[GW (G0W0 from PBE)] In1 Rb1 Te2 [I4/mcm]: computed smallest valence-to-conduction band gap at the same k-point = 2.281 eV